* o-HfO2 (Pca2_1, orthorhombic), pair made of a substitutional lanthanum impurity at the hafnium site and interstitial hydrogen, charge +1, spin 1/2, about C1 symmetry, nucleus: O with 3 Hf at 2.03 to 2.15 Å, 4.54 Å from the atom with the most spin: r²SCAN on HSE06 geometries (remark: a lower, rearranged state exists; the electron may be partly the host's own; in a test radical the isotropic part was over 25% off the all-electron value) isotropic hyperfine parameter a for ¹⁷O -4.94 MHz, electron–nuclear dipolar coupling constant T for ¹⁷O (A∥ = A_iso + 2T) -5.33 MHz
* baddeleyite (ZrO2), pair made of a substitutional scandium impurity at the zirconium site and a substitutional yttrium impurity at the zirconium site, charge -1, spin 1/2, about C1 symmetry, nucleus: O with 1 Sc at 2.15 Å, 1 Zr at 2.18 Å and 1 Y at 2.36 Å, with the most spin: r²SCAN on HSE06 geometries (remark: this charge is never the stable one; in a test radical the isotropic part was over 25% off the all-electron value) isotropic hyperfine parameter a for ¹⁷O -84.9 MHz, electron–nuclear dipolar coupling constant T for ¹⁷O (A∥ = A_iso + 2T) -111 MHz
* corundum (Al2O3), pair made of a substitutional fluorine impurity at the oxygen site and a substitutional magnesium impurity at the aluminum site, charge -1, spin 1/2, about C1 symmetry, nucleus: O with 4 Al at 1.85 to 1.98 Å, 1.87 Å from the atom with the most spin: DD-PBE0 on HSE06 geometries (remark: this charge is never the stable one) isotropic hyperfine parameter a for ¹⁷O -97.9 MHz, electron–nuclear dipolar coupling constant T for ¹⁷O (A∥ = A_iso + 2T) -5.25 MHz, e²qQ/h for ¹⁷O 2.20 MHz, ∫(ρ↑ − ρ↓) dV over the atom's Voronoi cell 0.062 electrons